Computed values

Q: What does transition-state theory on ωB97M-V//r2SCAN+rVV10 give for the reaction [C5HF6O2]* + HfCl4 → Cl* + [C5HF6O2]HfCl3* at a full inhibitor layer of hexafluoroacetylacetone (enol) (bound by Hhfac + OH* → C5HO2F6* + H2O; 2.5 per nm²), less one molecule per cell, on amorphous HfO2 with 6.7 OH per nm² (1.19 nm² cell, gas at 10 Pa) (remark: not checked against measurements; a lower path may exist; from a constrained structure, not a true saddle; in the adsorbed product the ligand only bridges to the surface; one patch of a glass that a learned potential made; the product can fall back, so it assumes a further step that takes 1 s; the reference layer relaxed to a lower form; the top may be a constrained point on the way into the layer; the top of the way in, as none of the reaction's own was located; with estimated vibrations)?
A: The log₁₀ of the net reaction rate per surface site (s⁻¹) at 150 °C, side reactions ignored is -9.7, the log₁₀ of the net reaction rate per surface site (s⁻¹) at 250 °C, side reactions ignored is -7.9 and the log₁₀ of the net reaction rate per surface site (s⁻¹) at 350 °C, side reactions ignored is -6.7.

Task: estimate the transition-state theory on r2SCAN+rVV10 result for the reaction [C4H11Si]* + Ru(tmm)(CO)3 → [C4H11Si]Ru(tmm)(CO)2* + CO (Ru(tmm)(CO)3 = tricarbonyl(trimethylenemethane)ruthenium) at a full inhibitor layer of butylsilane (bound by SiH3(nBu) → SiC4H11* + ½ H2; 5.6 per nm²) on bare TiN(100) (1.78 nm² cell, gas at 10 Pa) (remark: not checked against measurements; from a constrained structure, not a true saddle; its electronic state is in doubt; other bonds change too; with estimated vibrations).
Answer: log10 of the pre-exponential factor for the reaction from the adsorbed state in s⁻¹ at 250 °C 11.3 and decadic logarithm of the rate coefficient in s⁻¹ for reaction out of the adsorbed state at 250 °C -52.7

Q: What does transition-state theory on rev-vdW-DF2//r2SCAN+rVV10 give for methoxo(methyl)bis(methylcyclopentadienyl)hafnium adsorbed on a full inhibitor layer of butanethiol (bound by BuSH → C4H9S* + ½ H2; 6.1 per nm²), less one molecule per cell, on clean tungsten (110) surface (supercell area of 1.48 nm²) (remark: not checked against measurements; the reference layer relaxed to a lower form; with estimated vibrations)?
A: The log10 of the rate constant for non-dissociative desorption in s⁻¹ at 150 °C is 12.5.

Task: estimate the transition-state theory on ωB97M-V//r2SCAN+rVV10 result for dicarbonyl(cyclopentadienyl)cobalt adsorbed on a full inhibitor layer of acetic acid (bound by AcOH + OH* → C2H3O2* + H2O; 3.4 per nm²) on amorphous SiO<sub>2</sub> surface with an OH density of 4.1 nm⁻² (cell footprint 1.45 nm², gas pressure set to 10 Pa) (remark: not checked against measurements; one patch of a glass that a learned potential made; the slab has a lower form; with estimated vibrations).
Answer: base-10 logarithm of the equilibrium fractional coverage of the intact adsorbate at 250 °C, without reactions -7.1